Calculated properties

| Compound | Theory | Remark | Adsorption energy of C by RPBE [eV] |
|---|---|---|---|
| C15 Ni$_2$La | RPBE | +0.97 eV on another face | 1.33 |